* amorphous-phase Y2O3, one H2 molecule, at one cell's bottleneck, in a ring of 4 Y and 4 O atoms, centred 1.95 Å from the nearest atom of the undisturbed glass, closest contact H to O 1.77 Å: r2SCAN on r2SCAN+rVV10 geometries (remark: not checked against measurements; a learned potential made the glass; for the intact gas, which may also react with the glass) barrier to permeation (highest point of the easiest path through the glass, relative to the free gas) 0.77 eV, barrier to diffusion (highest point of the easiest path through the glass, relative to the lowest site) 0.65 eV
* Au_4 on clean RuO2(110), lowest form found, unreacted with the surface: RPBE (remark: the same calculation in r2SCAN+rVV10 missed its lab check; the slab's magnetism may be an artefact) binding energy per atom against isolated adatoms (positive if bound) 0.66 eV, energy to detach one atom as an isolated adatom 0.34 eV, energy per atom relative to the bulk metal 0.65 eV, binding energy per atom against free atoms (positive if bound) 1.81 eV, energy to split into adsorbed clusters of 2 and 2 atoms 0.29 eV
* isolated-molecule (gas-phase) reaction Al(CH3CH(CH3)O)(CH3)2 + CH3CH2OH → Al(CH3CH(CH3)O)(CH3CH2O)(CH3) + CH4: ωB97X-D3(BJ) activation entropy at 298 K and 1 bar (from separated reactants, singlet path) -195.4 J/(mol K), zero-point contribution to the activation enthalpy (from separated reactants, singlet path) -3.5 kJ/mol
* monoclinic HfO2, Lu_Hf–Lu_Hf center, net spin 1 μB at charge -1 and 0 μB at charge -2, in a metastable form at charge -2: HSE (remark: one charge is never the lowest (negative U); the pair isn't bound at some charges) mass-weighted displacement ΔQ between the charge states (-1/-2) 3.39 amu^½ Å, largest displacement of an atom between the charge states (-1/-2) 0.18 Å
* atomic O adsorbed on Si-terminated MnP-type RhSi(011) (axes b < a < c) precovered with 15.2 Si per nm², 1.58 nm² cell: rev-vdW-DF2 net Bader charge on the adsorbate -1.61 e, work function change on adsorption 0.06 eV, highest harmonic wavenumber of the adsorbate 584 cm-1
* gaseous TeMe(NEt2), name: (diethylamido)(methyl)tellurium: ωB97M-V//ωB97X-D3(BJ) (remark: the ion is at best metastable) change in the cation's energy on relaxing from the neutral's geometry -0.75 eV
* anatase TiO2:Sc,Cl (1 Sc replacing Ti, 1 Cl replacing O, 16-formula-unit cell), lowest arrangement found, stress-free, space group Pm, the ideal anatase cell's axes a ≤ b: r2SCAN+rVV10 (remark: not checked against measurements; includes local shifts around the defects) mean polar displacement of Ti along a 0.042 Å, mean polar displacement of Ti along b 0.000 Å, mean polar displacement of Ti along c 0.006 Å
* a-GaZnO (Ga:Zn = 1:5), O atom (bonded to 4 Zn; to 5 Zn without the defect; 3.14 Å from the defect) at interstitial H (charge +1; as a hydroxyl; nearest metals Zn at 2.3 Å, Zn at 2.3 Å, Zn at 2.4 Å, Zn at 2.6 Å and Zn at 2.9 Å): HSE06 on r2SCAN geometries (remark: such values missed their lab check; a learned potential made the glass) quadrupole coupling C_Q of ¹⁷O -2.90 MHz
* amorphous In-Ga-Zn-O (In:Ga:Zn = 3:1:1), O atom (bonded to 3 In and 1 Ga; 3.95 Å from the defect) at an O vacancy holding two H (charge 0; as two H on metals; the missing O was bonded to 2 In and 1 Ga; nearest metals In at 1.8 Å, Ga at 2.0 Å, In at 2.9 Å, Zn at 3.1 Å and In at 3.3 Å): r²SCAN (remark: not checked against measurements; a learned potential made the glass; includes a lasting rearrangement of the glass; with the core hole its sign may differ) initial-state O 1s binding-energy shift (relative to its element's mean in the defect-free film) 0.68 eV, initial-state O 1s binding-energy shift (relative to the same atom without the defect) 0.17 eV
* W(110)/a-SiO2/W(110) stack with 1.8 extra O atoms per nm², added O atom (bonded to 6 W at 1.96 to 2.68 Å; 3.6 Å into the electrode from the electrode's outer plane) at interstitial O (3.6 Å into the electrode from the electrode's outer plane) in a stack: r2SCAN ΔSCF (remark: atoms' shifts narrowly missed their lab check; one small model of the interface; the stack has a lower, rebuilt form) core-level O 1s binding energy (from the Fermi level, calibrated to one measured line) 532.06 eV
* reactant complex of the gas-phase abstraction Ru(acac)2(CO)2 + CH3 → Ru(CH3C(O)CHC(CH2)O)(acac)(CO)2 + CH4, doublet; acac: acetylacetonate: r2SCAN-D4//ωB97X-D3(BJ) (remark: not checked against measurements) enthalpy at 298 K relative to the separated reactants -6.4 kJ/mol
* rhombohedral perovskite LaAlO3, Er_Al: DD-RSH-CAM emission width at 300 K (electron capture at charge +1) 0.78 eV
* bare (0001) face of beta-Si3N4, surface N atom (bonded to 2 Si, and to Al of the adsorbate; 0.2 Å below the adsorbate-free surface's top heavy atom; N-Si 1.68 to 1.70 Å, N-adsorbate Al 1.98 Å) beside the adsorbed product of the step AlMe2(OiPr) → AlMe(OiPr)* + Me*, coverage 0.67 per nm²: r2SCAN on r2SCAN+rVV10 geometries (remark: the surface is metastable, as it has a lower form; the product may have lower forms) Bader charge of N (ground state) -2.29 e, Bader charge of N (with the core hole, counting its charge) -1.70 e
* AlH2(CH2CHCH2) surface species on a Ni2Al3(10-11) slab with aluminum termination: r2SCAN+rVV10//rev-vdW-DF2 (remark: the same calculation in rev-vdW-DF2 missed its lab check) adsorption energy (negative if bound) -2.92 eV, formation energy (against Al(s), CH4(g) and H2(g)) 1.59 eV
* hydroxylated wurtzite ZnO(0001) surface with 5.6 OH per nm² in bridge sites, surface Zn atom (bonded to 4 O; 1.2 Å below the adsorbate-free surface's top heavy atom) beside intact adsorbed pyridine, coverage 0.92 per nm²: PBEsol ΔSCF on r2SCAN+rVV10 geometries (remark: the slab has an unscreened polarization field; the slab's own field lowers the top's lines by roughly 0.2 eV against the substrate's; its calibration, in a metal, may not carry over; a bond of the surface opens) core-level Zn 2p3/2 binding energy (from the vacuum level of the adsorbate-free surface, calibrated to one measured line) 1024.40 eV
* clean C54-TiSi2(001), surface Ti atom (bonded to 8 Si, and to N of the adsorbate; 0.1 Å above the adsorbate-free surface's top heavy atom) beside reacted HfCp(NMe2)3 (split into C6H18HfN3 (on Si and Ti) and C5H5 (on Ti)), coverage 0.64 per nm²: RPBE ΔSCF on r2SCAN+rVV10 geometries (remark: its lab check passed, but had no case like this; the thin slab distorts; the surface is metastable, as it has a lower form; its calibration, in a metal, may not carry over; other products may be lower) core-level Ti 2p3/2 binding energy (from the Fermi level, calibrated to one measured line) 453.95 eV
* amorphous TeO2, reaction Te-O + H2O → Te-OH + H-O of one molecule with one Te-O bond, mean over 3 typical bonds: r2SCAN on r2SCAN+rVV10 geometries (remark: barely checked against measurements; a learned potential made the glass; probably about 0.2 eV too low, to judge by coupled cluster on molecules; many such bonds gave no path; at some sites the attacked bond doesn't fully break) transition-state energy (relative to the free gas and the empty glass) 1.30 eV, activation barrier (from the molecule's lowest state beside the bond) 1.27 eV
* Si(100)-(2×1), with one I on each dimer atom, etch step (*Si)2(*SiI)SiI + Cl(g) → (*Si)2SiICl + *SiI• (Cl• breaking the Si-Si dimer bond), 1.18 nm² cell: rev-vdW-DF2//r2SCAN+rVV10 (remark: not checked against measurements; includes the strain of a crowded layer; other bonds change too; the product isn't quite the equation's; without the halogen atom's spin-orbit coupling) reaction energy (from the separated reactants to the product, at the best site found) -0.91 eV
* theta-Al2O3, Si_Al–Mg_Al center, charge 0, C1 symmetry, local vibrational mode: the only one, mainly a stretch of O-Si: r²SCAN (remark: may lie within the host's longitudinal optical band) share of the mode's kinetic energy (on an O 1.61 Å from the defect's Si) 0.52, share of the mode's kinetic energy (on the defect's Si) 0.35, share of the mode's kinetic energy (on an O 1.65 Å from the defect's Si) 0.04
* MgZnSe2 in P-4m2, Re on Mg's site, an ordered alloy: HSE (remark: spin-orbit coupling matters here, and is left out; less sure for a partly filled d or f shell; the host's gap may be too narrow) transition level above valence band (+2/+1) 0.87 eV, transition level below conduction band (+2/+1) 2.07 eV, transition level above valence band (+1/0) 1.69 eV, transition level below conduction band (+1/0) 1.25 eV
* β-Ga2O3 in C2/m, Sn_Ga–Ca_Ga center, charge +1, spin 1/2, on the Ga site with 6 O at a mean 2.00 Å and the Ga site with 6 O at a mean 2.00 Å, about C1 symmetry: HSE net spin on all the Ca atoms 0.00 electrons, net spin on all the Ga atoms -0.02 electrons, net spin on all the O atoms 1.02 electrons, net spin on all the Sn atoms 0.00 electrons
* a-InZnO (In:Zn = 1:5), O atom (bonded to 1 In and 2 Zn at 1.89 to 2.07 Å), defect-free, quenched sample 4: LAK on r2SCAN geometries (remark: such values missed their lab check; a learned potential made the glass; the sign means little, as η is near 1) quadrupole coupling C_Q of ¹⁷O 3.08 MHz
* germanium in place of an titanium atom in amorphous TiSi, mean over sites: PBEsol on r2SCAN geometries (remark: not checked against measurements; a learned potential made the glass; some hops differ from the host atom's; sites were chosen for an easy hop of the host's atom) binding energy to a neighbouring Ti vacancy (positive if they attract) -0.45 eV
* rock salt AlN with Sr on 8.33% of the cation sites and Zr on 8.33% of the cation sites, stress-free, one quasi-random Al40Sr4Zr4N48 cell: r2SCAN+rVV10 (remark: this method missed its lab check) energy relative to the wurtzite phase 385.2 meV per formula unit